Calculations on the Ba₂AgAuAs₂ (112̄0) surface (P6̄m2) (9.1 Å thick) with v2-sregTM yield a valence band maximum below the vacuum level of 3.43 eV.

With r²SCAN, we obtain for the MgAg₂TiSe₄ (100) surface (I4̄) (11.8 Å thick) a valence band maximum below the vacuum level of 6.14 eV.

Calculations on a nanosheet of PdGeSe₄ (P2/m) (2-layer) with vdW-DF-cx yield a valence band maximum below the vacuum level of 5.66 eV.

Calculations on the RaAgPoF (100) surface (P4/nmm) (7.0 Å thick) with HSE06 yield a valence band maximum below the vacuum level of 3.53 eV.

Calculations on a nanosheet of gallium telluride (GaTe) (R3̄m) (3-layer) with rVV10 yield a valence band maximum below the vacuum level of 4.84 eV. In the lab, GaTe (C2/m) shows an ionisation energy of 4.95 eV.

Calculations on the Cs₂SnBr₄I₂ (100) surface (I4/mmm) (4.0 Å thick) with GAM yield a valence band maximum below the vacuum level of 5.99 eV.

With LDA, we obtain for the GaAl₂PSb₂ (100) surface (Imm2) (8.4 Å thick) a valence band maximum below the vacuum level of 5.26 eV.

Calculations on the (100) surface of potassium tin tribromide (KSnBr₃) (Cmcm) (8.6 Å thick) with PBEsol yield a valence band maximum below the vacuum level of 4.99 eV.

Calculations on a nanosheet of Pt₄S₅Te₃ (Pm) (2-layer) with HSE06+D3(BJ) (remark: doubtful) yield a valence band maximum below the vacuum level of 4.43 eV.

With HSE06, we obtain for the (112̄0) surface of cadmium oxide (CdO) (P6₃/mmc) (9.6 Å thick) a valence band maximum below the vacuum level of 5.91 eV.

Calculations on the (100) surface of potassium orthovanadate (K₃VO₄) (I4̄2m) (13.9 Å thick) with HISS yield a valence band maximum below the vacuum level of 6.37 eV.

Calculations on a (001)-oriented film of YAgS₂ (film thickness ~12 Å, plane indexed on the ordered lattice) with OFR2 yield a valence band maximum below the vacuum level of 5.39 eV.

Calculations on a nanosheet of cadmium iodide (CdI₂) (P3̄m1) (1-layer) with HSE03 yield a valence band maximum below the vacuum level of 6.89 eV.

With TASK, we obtain for a nanosheet of Bi₄Sb₂S₂Te₇ (P1) (2-layer) (remark: doubtful) a valence band maximum below the vacuum level of 5.43 eV.

Calculations on the PbMn₂Cl₆ (101̄1) surface (P3̄1m) (12.4 Å thick) with HSE06 yield a valence band maximum below the vacuum level of 7.42 eV.

Calculations on the VNbO₄ (110) surface (C2/m) (7.3 Å thick) with HSE06 yield a valence band maximum below the vacuum level of 6.24 eV.